Simulation summary

the aqueous cleavage of the Si-O bond of Si(CH3)(OH)2-OSiH3 (a cluster model of a low-k organosilicate) by OH⁻, 3 further explicit waters, etchant at 1 mol/L, associative path; LC-ωPBE-D3(BJ)/SMD//B3LYP-D4 (remark: this method missed its lab check); Gibbs energy of the reactant complex relative to the separated reactants (25 °C) -11.3 kJ/mol; Gibbs energy of the first transition state relative to the separated reactants (Si-O forms, 25 °C) 57.7 kJ/mol; Gibbs energy of the intermediate relative to the separated reactants (adduct, 25 °C) 35.1 kJ/mol; Gibbs energy of the second transition state relative to the separated reactants (Si-O breaks, 25 °C) 46.3 kJ/mol; Gibbs energy of the product complex relative to the separated reactants (25 °C) -7.5 kJ/mol
aqueous cleavage of the Zn-O bond of Zn(OH)(H2O)2-OZn(OH)(H2O)2 (a cluster model of an oxide of In, Ga, Zn or Sn, such as IGZO or ITO) by H2O2 (keeping its O-O bond), 3 additional explicit waters, etchant concentration 1 mol/L, via initial coordination of the entering group to the metal; ωB97M-V/C-PCM//B3LYP-D4 (remark: this method missed its lab check; includes the metal's uptake of water; the metal may hold too few waters; forms with a further bridge, which can be much lower, were left out); Gibbs energy of the reactant complex relative to the separated reactants (25 °C) -16.8 kJ/mol; Gibbs energy of the first transition state relative to the separated reactants (Zn-O forms and 2 H transfers, 25 °C) 2.0 kJ/mol; Gibbs energy of the intermediate relative to the separated reactants (with the bond whole and a new group other than water on the metal, 25 °C) -9.1 kJ/mol; Gibbs energy of the second transition state relative to the separated reactants (Zn-O breaks, 25 °C) 11.1 kJ/mol; Gibbs energy of the product complex relative to the separated reactants (25 °C) 6.8 kJ/mol